DFT results

| compound | space group | theory | result |
|---|---|---|---|
| NaLi2Sb | I-4m2 | DFT-r2SCAN | optical dielectric constant calculated with r2SCAN 8.11 |
| beta-LiAsSe2 | - | r2SCAN+rVV10 | mass density 4.53 g/cc; energy relative to competing phases -22 meV atom⁻¹; cohesive energy (E_coh) 3.16 eV atom⁻¹ |